Compound, Symmetry, Functional, Remark, Result, experiment
germanium-I, -, OFR2, "the same as without the splitting, since it has no polar mode", highest Γ-point phonon frequency including LO-TO splitting 295 cm⁻¹, zone-centre LO phonon = 303 cm⁻¹ (298 K)
K3YF6 (potassium hexafluoroyttrate), P21/c, PBE+D3, -, highest Γ-point phonon frequency including LO-TO splitting 455 cm⁻¹, -
BiTeI (bismuth telluride iodide), P3m1, "PBEsol, harmonic, on the crystal relaxed again in that", -, highest Γ-point phonon frequency including LO-TO splitting 152 cm⁻¹, -
B2 thallium(I) chloride, -, HSE, -, highest Γ-point phonon frequency including LO-TO splitting 155 cm⁻¹; zone-center LO phonon frequency 155 cm⁻¹, zone-centre LO phonon = 158 cm⁻¹ (infrared reflectivity oscillator fit)
URu2Si2, I4/mmm, r²SCAN, "the same as without the splitting, since it is a metal in r²SCAN", highest Γ-point phonon frequency including LO-TO splitting 416 cm⁻¹, -
monoclinic lanthanum vanadate, -, revPBE, -, highest Γ-point phonon frequency including LO-TO splitting 892 cm⁻¹, -
cubic silicon pyrophosphate, Pa-3, HSE, -, highest Γ-point phonon frequency including LO-TO splitting 1378 cm⁻¹, -
alpha-lithium iridate, C2/m, BEEF-vdW, "the same as without the splitting, since it is a metal in BEEF-vdW", highest Γ-point phonon frequency including LO-TO splitting 575 cm⁻¹, -